DD-r²SCAN predicts that Fe replacing Zr (FeZr) in monoclinic O₂Zr (ground-state configuration in each charge state) (remark: not checked against measurements) has a relaxation volume in charge state -2 with the Fermi level at the valence band maximum of 3.7 Å³ and a relaxation volume ΔV_rel of the -2 charge state, Fermi energy at the conduction band edge of 3.1 Å³.

PBE0-D3(BJ)//ωB97X-D3(BJ) predicts that gaseous GeCl2(OiPr) (name: dichloro(isopropoxo)germanium) (remark: not checked against measurements; the ion is at best metastable) has an adiabatic ionization potential of 7.85 eV.

PBEsol on HSE06 geometries predicts that the O–vacancy complex (OAs–VGa) in zinc-blende AsGa (F4̄3m) (charge 0, spin 1, about Cs symmetry, nucleus: As with 4 Ga at 2.45 to 2.48 Å, 4.11 Å from the atom with the most spin, mean of 2 alike) has a ⁷⁵As nuclear quadrupole coupling constant of 11.2 MHz and a Voronoi spin population of the atom of 0.043 electrons.

r²SCAN+rVV10 predicts that wurtzite Ga0.75Sc0.25N with B on 12.5% of the cation sites (stress-free, one quasi-random Ga30Sc12B6N48 cell) has an average Z*_Born(N) for directions perpendicular to c of -2.76 e and a mean Born effective charge of nitrogen parallel to the c axis of -2.94 e.

r²SCAN ΔSCF predicts that the Zr–O complex (Zr_Si–Oᵢ) in α-quartz O₂Si (P3₂21) (charge 0, atom: O with 1 O at 1.52 Å, 1 Si at 1.68 Å and 1 Zr at 2.17 Å, bonded to the defect's own O) (remark: such values missed their lab check) has an O 1s binding energy shift with respect to the pristine bulk of 1.41 eV, an initial-state term of ΔEB(O 1s) (defective minus perfect crystal) of 2.26 eV and a core-hole screening component of the oxygen 1s XPS chemical shift vs. the defect-free crystal of -0.85 eV.

HSE06 on r²SCAN+rVV10 geometries gives a zb-Al₀.₆₇Sc₀.₃₃N supercell whose cation sublattice is 8.33% beryllium and whose anion sublattice is 8.33% oxygen (σ = 0, single SQS configuration, Al₂₈Sc₁₆Be₄N₄₄O₄) (remark: not checked against measurements) a valence band top measured from that of the wurtzite phase, using anion alignment of -0.28 eV and a CBO with respect to the wurtzite phase (anion-aligned, positive if higher than in wurtzite) of -0.60 eV.

HISS predicts that a substitutional fluorine impurity (F_O) in amorphous In-Ga-Zn-O of composition In:Ga:Zn = 5:1:3 (remark: a learned potential made the glass; not checked against measurements; the sites that gave a value needn't be typical) has an O vacancy filling energy standard deviation across sites (½F₂ as the source, initial charge 0, final charge +1, Fermi energy at the CBM) of 0.46 eV and an O vacancy filling energy standard deviation across sites (½F₂ as the source, initial charge +2, final charge +1, Fermi energy at the CBM) of 0.29 eV.

rev-vdW-DF2//r²SCAN+rVV10 predicts that the reaction [C6H17N2Si]* + RuCp2 → C5H5* + [C6H17N2Si]Ru(C5H5)* (RuCp2 = bis(cyclopentadienyl)ruthenium) at a full inhibitor layer of bis(dimethylamino)dimethylsilane (bound by SiMe2(NMe2)2 → SiC6H17N2* + ½ H2; 1.9 per nm²), less one molecule per cell, on clean (0001) facet of Ru (1.57 nm² surface unit cell) (remark: not checked against measurements) has an energy of the adsorbed products relative to the separated reactants of 0.23 eV.

r2SCAN gives an In atom (bonded to 6 O; 3.49 Å from the defect) at an O vacancy (charge 0; the missing O was bonded to 3 In; nearest metals In at 1.6 Å, In at 2.0 Å, In at 2.2 Å, Ga at 3.0 Å and Zn at 3.2 Å) in amorphous In-Ga-Zn oxide (In:Ga:Zn = 4:2:3) (remark: not checked against measurements; a learned potential made the glass; with the core hole its sign may differ) an initial-state indium 1s core-electron binding energy minus its mean value in the film without defects of -0.05 eV and an In 1s binding energy shift in the initial-state approximation, relative to the same atom without the defect of 0.12 eV.

harmonic transition-state theory on optB88-vdW//rev-vdW-DF2 predicts that CCH₂CH₂CCCH₂CHC* + O* -> CCH₂CH₂CCCHCHC* + OH* on Ir (111) (remark: the same calculation in rev-vdW-DF2 missed its lab check on barriers; a much lower path may exist) has a base-10 logarithm of the per-site forward rate constant in s⁻¹ at 200 °C and unit coverages of -0.8, a base-10 logarithm of the per-site forward rate constant in s⁻¹ at 300 °C and unit coverages of 1.7, a base-10 logarithm of the per-site forward rate constant in s⁻¹ at 400 °C and unit coverages of 3.5 and a log₁₀(k_−1/s⁻¹), reverse step, per site with θ = 1 for each reacting adsorbate, T = 300 °C of 3.2.

ωB97X-D3(BJ) gives gaseous ZrO(OH) (name: hydroxooxozirconium) a zero-point vibrational energy of 0.423 eV.

PBEsol gives the Al adatom on Al-terminated L10 TiAl(111) (ideal cut, lowest-energy termination) (remark: not checked against measurements; this ideal face wouldn't be stable in equilibrium) an effective formation energy for the stoichiometric composition of the bulk at 300 °C, relative to that bulk of -0.26 eV.